PBE+U run on Pb2ZrMnO6 [P4mm, No. 99] finished: heat of formation = -2.26 eV per atom
GGA-PBEsol run on Mg2ZnO3 [P-3m1], +1.5% biaxial strain in the (0001) plane finished: lattice constant a = 3.042 angstrom, length of lattice vector c = 7.250 angstrom, mass density = 4.631 g/cm3, average nearest-neighbor distance = 2.123 angstrom, shortest Mg nearest-neighbour distance = 2.114 angstrom, maximum first-shell bond length around magnesium = 2.131 angstrom